First-principles data

With PBEsol, we obtain for ZnMg3S3Se (R3m) (remark: without LO-TO splitting) a highest Γ-point phonon frequency of 389 cm-1.